DFT results

V_O at the 180° domain wall parallel to (010) in the polar orthorhombic Pca2₁ phase of HfO$_{2}$, no sign change of the tetragonal X$_{2}$⁻ mode, polar layers in register, net charge +2, defect at fractional position (0.25, 0.25, 0.25) of the nonpolar parent, O site with CN = 4, wall area 53 Å² per defect by r2SCAN on r2SCAN+rVV10 geometries (remark: not checked against measurements; uncorrected for its images' field, which can attract the wall) → absolute value of the defect energy difference between the two domains 0.001 eV